Simulation summary

- Ga2AlP3 (Cm): HSE06@PBE calculated electronic band gap 2.21 eV
- Ga2AlAs3 (P3m1): HSE06 hybrid DFT calculated electronic band gap 1.68 eV
- PbZnS2 (P3m1): DFT-LDA calculated electronic band gap 0.69 eV
- LiAgH2O2 (Pma2), at 6 GPa: DFT-LDA calculated electronic band gap 1.08 eV
- YScSi2O7 (C2), under uniaxial strain of +2% in the [100] direction: GW (G₀W₀@PBEsol) calculated electronic band gap 7.21 eV
- Cu2H2OS (Pm): LDA+U calculated electronic band gap 0.49 eV
- 6H-SiC, input structure in space group P63mc: HSE06@PBE calculated electronic band gap 2.97 eV; vs observed: band gap 3.0 eV (6H, 300 K)
- VZr2CN2 (P3m1): DFT (PBEsol) calculated electronic band gap 0.00 eV